Calculated properties

crystal & symmetry & case & functional & remark & static dielectric constant κ & observed \\
\hline
CuAl2Se3I & Cm & at 8 GPa & PBEsol & doubtful & 9.3 & - \\
Ag2ZnGeS4 & Pc & - & r2SCAN & - & 9.0 & - \\
SrAl2HfO6 & R3 & - & PBEsol & - & 13.6 & - \\
Y3LaBa3O9 & R3 & - & PBEsol & - & 20.1 & - \\
Cu2ZnSiS4 & Pc & - & PBEsol & - & 9.6 & - \\
rhombohedral perovskite potassium niobate & - & - & PBEsol & - & 43.8 & KNbO3 (Amm2): static permittivity = 700 (293 K, approximate value) \\
FrRb3TeSe & I212121 & - & PBEsol & - & 6.6 & - \\
K2Se & Pnma & - & r²SCAN+D4 & - & 8.1 & - \\
AlCdGeN3 & P21 & - & PBEsol & - & 11.0 & - \\
Li2RbCsTe2 & P4mm & - & PBEsol & - & 8.8 & - \\
AlNaTe2 & I-42d & - & PBEsol & - & 9.1 & - \\
Rb2SCl6 & Fm-3m & - & r2SCAN & - & 7.9 & - \\
As4SiS8 & F-43m & at 0.5 GPa & r2SCAN & - & 27.0 & - \\
MoZn3O6 & R3 & +2% biaxial strain in the (0001) plane & r2SCAN & doubtful: two programs disagree under PBEsol & 17.2 & - \\
4H-ZnS & P63mc & +2% uniaxial strain along [11-20] & r2SCAN & - & 8.6 & unstrained ZnS (sphalerite, F-43m): static permittivity = 7.9 (above 1 MHz) \\
calcium metavanadate (CaV2O6) & C2/m & -0.5% uniaxial strain along [001] & r2SCAN & - & 11.3 & unstrained CaV2O6 (monoclinic, C2/m): static permittivity = 10.2 (ceramic, microwave frequency, 95.5% dense) \\